Computed values

Formula & Theory & m$_{h}$* (harmonic average over directions) [m_0] \\
\hline
chalcopyrite CdSiAs$_{2}$ & MS2 & 0.178 \\